Computed values

1. H transfer to the surface (SiH2I2* → SiHI2* + H*) on the Si-terminated CoSi2(111) slab with a preadsorbed Co layer of 5.4 atoms nm⁻², lateral cell area: 1.12 nm²: rev-vdW-DF2 (remark: this method missed its lab check on clean surfaces' barriers; no saddle was found on the path) maximum energy along the proposed path relative to the separately adsorbed products 0.69 eV, apparent barrier along the proposed path, referenced to the gas-phase reactant -2.83 eV